First-principles data

Q: What does r²SCAN give for a neutral vacant nitrogen site in NbN (P6̄2m) (36-atom cell, N-rich)?
A: The defect formation energy is 3.50 eV.

Q: What does HSE06 give for a neutral vacant iridium site (4-fold site) in Cr₂Ir₃B₅ (Imm2) (50-atom cell)?
A: The density of states within about 0.4 eV of the Fermi energy is 0.361 states/eV per atom.

Q: What does PBEsol give for Tl substituting for Al in SrNiAl2 (Cmcm) (1 in 16)?
A: The density of states within about 0.4 eV of the Fermi energy is 0.518 states/eV per atom.

Task: estimate the LDA result for substitutional gallium on the aluminum site in TiAlN₂ (I4̄2d) (1 in 8).
Answer: substitution energy E_sub 2.11 eV

Task: estimate the PBEsol result for SrAu₂SnSe₄ (I222).
Answer: volume per atom 27.0 Å³/atom

Q: What does HSE06 give for the (010) face of SrNiF₄ (Cmc2₁) (7.2 Å film) (remark: not the ground state)?
A: The electron affinity χ is 2.14 eV.

Task: estimate the HSE06 result for Yb₂FeS₄ (I4₁/amd) (remark: 4f moments left out).
Answer: highest spin magnetic moment among all atomic sites 3.483 Bohr magnetons

Q: What does r²SCAN give for CdSbP (C2)?
A: The harmonic mean of the directional hole effective masses is 0.188 mₑ.

Q: What does PBEsol give for a neutral Mo vacancy (next to 4 Mo and 4 Nb) in Nb2Mo3 (R-3m) (35-atom cell, Nb-rich)?
A: The defect formation energy is 3.78 eV.

Task: estimate the r2SCAN+rVV10 result for the (101̄0) face of KFeMo₂O₈ (P3̄m1) (4.9 Å film).
Answer: highest spin magnetic moment among all atomic sites 2.853 Bohr magnetons

Task: estimate the PBEsol result for substitutional tellurium on the aluminum site in chalcopyrite CuAlSe₂ (25% Te).
Answer: a 5.613 Å, unit cell dimension c 11.28 Å, average distance from the dopant site to its 4 nearest neighbors 2.730 Å and relative change in mean atomic volume 4.359 %

Task: estimate the MS1 result for a sheet of CuTeSeCl (P21/c) (3 layers).
Answer: theoretical band gap Eg 1.15 eV

Q: What does LDA give for the (100) face of YAsO (Imm2) (5.9 Å film) (remark: doubtful: the cell's symmetry or starting geometry may have kept it from a lower structure)?
A: The density of states within about 0.2 eV of the Fermi energy is 0.235 states/eV per atom.

Q: What does r2SCAN+SOC give for HfNb₃C₂N₂ (Cm)?
A: The density of states within about 0.2 eV of the Fermi energy is 0.362 states/eV per atom.

Q: What does PBEsol give for Y₃Se₂S₂ (C2/m)?
A: The ΔHf is -2.06 eV per atom.

Q: What does MACE-MPA-0 (machine-learned potential) give for the (112̄0) face of PdPt₂NiGe₂ (P3m1) (4.0 Å film)?
A: The γ_surf is 1.21 J/m2.

Q: What does SOGGA give for a neutral native carbon interstitial in HfZr₄C₅ (I4/mmm) (50-atom cell)?
A: The density of states within about 0.4 eV of the Fermi energy is 0.174 states/eV per atom.

Task: estimate the rev-vdW-DF2 result for substitutional silver on the iridium site in LaIrNi₂ (R3m) (1 in 8).
Answer: density of states within about 0.4 eV of the Fermi energy 0.872 states/eV per atom

Task: estimate the HSE06 result for Pt substituting for Pd in Ca3PdAg2 (P4/mmm) (1 in 4).
Answer: substitution energy E_sub -0.40 eV

Q: What does HSE06+D3 give for a sheet of HfZrSe3Te (C2/m) (2 layers)?
A: The mean NN distance is 2.701 Å, the vertical distance between the top and bottom atoms is 10.27 Å and the average interlayer distance d is 6.550 Å.

Q: What does LDA give for AgCu₆ (Immm)?
A: The density of states within about 0.2 eV of the Fermi energy is 0.274 states/eV per atom.

Task: estimate the r²SCAN result for the (010) surface of Sc3Ga2N5 (Immm) (4.4 Å film).
Answer: γ_surf 1.02 J/m2

Q: What does HSE06 give for substitutional tin on the arsenic site in SrCuAs (P6₃/mmc) (12.5% Sn)?
A: The theoretical gap between the highest occupied and lowest unoccupied levels is 0.000 eV.

Task: estimate the PBEsol+DMFT result for NiCl2 (P63mc).
Answer: long-time d-shell moment in the paramagnet (maximum over sites) 1.871 Bohr magnetons and highest instantaneous on-site magnetic moment of the d electrons 1.905 Bohr magnetons